Li3CeSb2 (P-3m1), (10-10) surface, 7.9 Å film
functional: PBEsol
calculated band gap: 0.0 eV

Ge2O3, neutral Ge vacancy (3-fold site) in a sheet, 30-atom cell, Ge-rich
functional: LDA
remark: doubtful: it includes the strain energy of another functional's geometry
formation energy: 3.3 eV

CuIn2Sb2 (P21/c)
functional: rev-vdW-DF2
remark: doubtful: it includes the strain energy of another functional's geometry
formation energy: 0.0 eV per atom

Y8Si5As (I-4, tetragonal), neutral Vac_Y (site 1 of 2), periodic cell with 28 atoms
functional: LDA
density of states within about 0.4 eV of the Fermi level: 0.459 states/eV per atom

Fe2CoNi (R3m, rhombohedral), (11-20) face, 6.2 Å thick film
functional: HSE06
remark: doubtful: the cells may differ in a second way, such as a distortion that only some of them made, so their differences needn't come from the stated change
density of states within about 0.2 eV of the Fermi level: 0.169 states/eV per atom
spin polarisation near the Fermi level: 34.65 %

ScZnGaAl (Pmmm, orthorhombic), neutral Al_Sc, vs. pure elements, 32 atoms/cell
functional: r2SCAN
formation energy: 2.9 eV

HfPt2Au (P4/mmm), (110) surface, 4.9 Å film
functional: HSE06
remark: doubtful
work function: 4.5 eV

FeCo2Al8 (Immm), (001) surface, 5.3 Å film
functional: PBEsol
remark: not the ground state
mean distance to the nearest neighbour: 2.424 Å
distance between the film's outermost nuclei: 3.905 Å
shortest distance between two atoms: 2.357 Å

SrLa3Au4 (P4/mmm, tetragonal), neutral Sr_La (site 3 of 3), vs. pure elements, 32 atoms/cell
functional: r2SCAN+SOC
formation energy: 0.2 eV

NaLi2LaP2 (P-3m1, trigonal)
functional: PET-OMat-S+D3(BJ) (machine-learned potential)
volume: 18 Å³ per atom

LaYbO3 (Pnma), (100) surface, 6.0 Å film
functional: r2SCAN
surface energy: 1.1 J/m²

In3Ga3As4Sb2 (Pm)
functional: r2SCAN
lattice constant a: 7.413 Å
lattice constant b: 4.264 Å
lattice constant c: 10.50 Å

Mo3CoNi2Si3 (Imm2), (010) surface, 6.1 Å film
functional: HSE06
work function: 4.8 eV

K2SiAsP (Ima2, orthorhombic)
functional: PBEsol
longitudinal speed of sound in a polycrystal: 4.016 km/s
transverse speed of sound in a polycrystal: 2.187 km/s
elastic Debye temperature: 239.9 K

ordered AlP0.625Sb0.375 (Amm2, orthorhombic), neutral Vac_Sb (site 1 of 2), periodic cell with 32 atoms
functional: PBEsol
net spin moment of the cell: 0.925 μB
largest spin moment on one atom: 0.108 μB

LaInF6 (Fm-3m, cubic), S_F, on 1 of 24 sublattice sites
functional: PBEsol
substitution energy: 5.1 eV

KLuO2 (R-3m, rhombohedral), neutral Vac_Lu, vs. pure elements, 28 atoms/cell
functional: rSCAN
remark: doubtful: it includes the strain energy of another functional's geometry
formation energy: 13.3 eV

1T-PtTe2, Ti_Pt, 25% Ti substitution
functional: r2SCAN+rVV10
remark: doubtful: the average over energy may be far from the value at the Fermi level itself, and can even change the other way
density of states within about 0.4 eV of the Fermi level: 0.337 states/eV per atom

TiVC (I-4m2, tetragonal), neutral Va_C (next to 2 Ti and 4 V), vs. pure elements, 30 atoms/cell
functional: r2SCAN
formation energy: 2.6 eV

Ca2Pd3Zn (R-3m, rhombohedral), Zr_Ca, on 1 of 8 sublattice sites
functional: BLYP
remark: doubtful: it includes the strain energy of another functional's geometry
substitution energy: 1.4 eV

LaAuGa6 (P4/mmm)
functional: PBEsol
volume: 20 Å³ per atom

Cr15Co (Pm-3m, cubic)
functional: mBEEF
remark: doubtful
density of states within about 0.4 eV of the Fermi level: 0.367 states/eV per atom
spin polarisation near the Fermi level: 54.74 %
largest spin moment on one atom: 2.832 μB

La2Pt4CuSi3 (C222)
functional: r2SCAN
lattice constant a: 5.970 Å
lattice constant b: 6.159 Å
lattice constant c: 9.938 Å

MgTi2Nb (P4/mmm, tetragonal), (110) face, 7.0 Å thick film
functional: PBEsol
density of states within about 0.2 eV of the Fermi level: 1.414 states/eV per atom

Rh5Zn4Si (P4/mmm, tetragonal)
functional: r2SCAN+D3(BJ)
volume: 13 Å³ per atom

CaAg2Se2 (P-3m1, trigonal)
functional: mBEEF
remark: doubtful: it includes the strain energy of another functional's geometry
formation energy: -0.9 eV per atom

HfVF6 (Fm-3m), Cr substituting for V, 1 in 4
functional: HSE06
calculated gap between filled and empty levels: 3.422 eV
net spin moment of the cell: 13 μB
largest spin moment on one atom: 3.720 μB

Hf2SnSe6 (P-31m, trigonal), atomically thin sheet, N = 2 layers
functional: rVV10
remark: doubtful
work function: 5.9 eV

MgNiSn2 (Cmmm, orthorhombic), (100) face, 9.2 Å thick film
functional: HSE06
remark: doubtful: it includes the strain energy of another functional's geometry
surface energy: 0.8 J/m²

Mn3Sn (P6_3/mmc, hexagonal), (10-10) face, 13.9 Å thick film
functional: PBEsol
remark: doubtful
work function: 4.5 eV

Cr3C2 (R-3c, rhombohedral)
functional: HSE06
density of states within about 0.2 eV of the Fermi level: 0.804 states/eV per atom

CsRbTe3 (Cc, monoclinic), neutral Rb_i, periodic cell with 30 atoms
functional: PBEsol
largest shift of a host atom: 1.600 Å